When Ti6ZnSn (space group Pm-3) is calculated with r²SCAN, the unscreened plasma frequency is 2.22 eV, the rms Fermi velocity ⟨v_F²⟩^(1/2) is 1.72 ×10⁵ m/s and the ρλ is 19.3 ×10⁻¹⁶ Ω m².

We ran r²SCAN on HfNb3 (space group Cmcm) and found that its Fermi-level DOS including spin-orbit effects is 1.21 per eV per atom and its cohesive energy with SOC is 6.22 eV per atom.

When Ti3ReRh2 (space group P4/mmm) is calculated with r²SCAN, the perceptual lightness L* is 80, the redness (a*) is -2, the CIELAB b* is 4 and the CIE 1976 a,b chroma is 4.

We ran r²SCAN on La2YAg2Al7 (space group R-3m) and found that its Ag 4d orbital occupancy per atom is 9.7, its mean energy of the filled silver 4d states measured from the Fermi level is -5.87 eV, its Al 3p orbital occupancy per atom is 2.2 and its mean energy of the filled aluminum 3p states measured from the Fermi level is -3.06 eV.

When CaNi3Si2 (space group C2/m) is calculated with r²SCAN, the 450 nm reflectance is 49 %, the 550 nm reflectance is 57 %, the 633 nm reflectance is 62 % and the 650 nm reflectance is 63 %.

When RuRh2Pt (space group I-4m2) is calculated with r²SCAN, the free-carrier plasma energy without interband screening is 7.75 eV, the minimum Drude plasma frequency over polarization directions is 7.03 eV, the lowest-energy plasmon is 8.88 eV, the plasmonic figure of merit −ε′/ε″ at 633 nm is 0.87, the solar absorptance αs (opaque) is 18 % and the visible light transmittance of a 10 nm film is 9 %.

When BaNdReN4 (space group P2_1/m) is calculated with r²SCAN, the me* along b is 0.83 m_e, the me* at 3° from c is 0.93 m_e and the me* at 3° from the (100) plane normal is 7.5 m_e.

We ran r²SCAN on ZrTiTaNb (space group F-43m) and found that its magnitude of the Zr spin magnetic moment with spin-orbit coupling is 0.21 μB, its magnitude of the Ti spin magnetic moment with spin-orbit coupling is 1.12 μB, its magnitude of the Ta spin magnetic moment with spin-orbit coupling is 0.22 μB, its magnitude of the Nb spin magnetic moment with spin-orbit coupling is 0.48 μB and its total spin moment M_spin with spin–orbit coupling (SOC) is 1.49 μB per formula unit.

When Ba3Au4P2 (space group C2/m) is calculated with r2SCAN+rVV10 (remark: metallic, and in good metals electrons carry most of the heat), the bulk-to-shear modulus ratio is 2.04, the longitudinal speed of sound is 3.46 km/s, the speed of sound (transverse waves) is 1.88 km/s, the Debye sound velocity vD is 2.10 km/s, the Debye characteristic temperature is 211 K and the minimum lattice contribution to the thermal conductivity is 0.46 W/mK.

When Mn2VO4(OH) (space group Pnma) is calculated with r2SCAN+U, the formation energy from the elements is -2.08 eV per atom.

We ran r²SCAN on Ba6Au5Ge (space group Cmmm) and found that its optical absorption per unit volume of a small spherical particle in water between 400 and 700 nm is 32 μm²/μm³ and its optical absorption per unit volume of a small spherical particle in water between 700 and 1350 nm is 8.0 μm²/μm³.

We ran r²SCAN on Au4In3Sb (space group Pmm2) and found that its optical absorption per unit volume of a small spherical particle in water between 400 and 700 nm is 9.5 μm²/μm³ and its optical absorption per unit volume of a small spherical particle in water between 700 and 1350 nm is 2.0 μm²/μm³.

When CsCl-type TiCo is calculated with r²SCAN, the unscreened plasma frequency is 4.71 eV, the rms Fermi velocity ⟨v_F²⟩^(1/2) is 4.44 ×10⁵ m/s, the ρλ is 10.1 ×10⁻¹⁶ Ω m² and the spin polarisation of the current is 59 %.

When ErZnAl (space group P6_3/mmc) is calculated with r²SCAN, the modulus of the aluminum nuclear quadrupole coupling e²Qq/h is 8.38 MHz and the highest Al NQR frequency is 2.51 MHz.

We ran r²SCAN on MgV4S8 (space group P-1) and found that its shear elastic modulus is 38.6 GPa, its elastic modulus is 95.0 GPa, its Poisson ratio is 0.23, its mass density is 3.38 g cm⁻³, its bulk modulus of elasticity is 54.2 GPa and its universal anisotropy index (5G_V/GR + KV/KR − 6) is 1.2.

When NiCrO(PO4) (space group C2/c) is calculated with r2SCAN+U, the bulk elastic modulus is 177 GPa.

We ran r²SCAN on LiAgSO4 (space group I-4) and found that its E(VB) − E(VB−1) is 0.37 eV.

We ran r²SCAN on Ba3Ga2SnO8 (space group P-3m1) and found that its shear elastic modulus is 56.0 GPa, its elastic modulus is 143 GPa, its Poisson ratio is 0.27, its mass density is 6.13 g cm⁻³, its bulk modulus of elasticity is 105 GPa and its universal anisotropy index (5G_V/GR + KV/KR − 6) is 0.60.

When ZrCoAu (space group Cmcm) is calculated with r²SCAN, the Zr 4d orbital occupancy per atom is 3.1, the mean energy of the filled zirconium 4d states measured from the Fermi level is -2.57 eV, the Co 3d orbital occupancy per atom is 7.8, the mean energy of the filled cobalt 3d states measured from the Fermi level is -2.28 eV, the Au 5d orbital occupancy per atom is 9.6 and the mean energy of the filled gold 5d states measured from the Fermi level is -4.96 eV.

We ran r²SCAN on Sc3AlO (space group P6_3/mmc) and found that its optical dielectric constant (real part, 633 nm) is 0.94 and its imaginary relative permittivity (2nk) at 633 nm is 17.

We ran r²SCAN on PdCu2Ga2 (space group C2/m) and found that its atomic volume is 13.4 Å³/atom.

When Y5Bi4Te (space group I4/m) is calculated with r2SCAN+rVV10, the (ρλ)_max (worst transport axis) is 37.4 ×10⁻¹⁶ Ω m².

We ran r²SCAN on Pt9InSn2 (space group P4/mmm) and found that its electric field gradient Vzz at In is 0.41 ×10²¹ V/m², its quadrupole asymmetry parameter for indium is 0.00, its modulus of the indium nuclear quadrupole coupling e²Qq/h is 7.67 MHz, its highest In NQR frequency is 1.28 MHz, its electric field gradient Vzz at Sn is -0.14 ×10²¹ V/m² and its quadrupole asymmetry parameter for tin is 0.00.

When Tb2Cu(SO4)2(TeO3)2 (space group P-1) is calculated with r2SCAN+U, the formation energy from the elements is -2.10 eV per atom.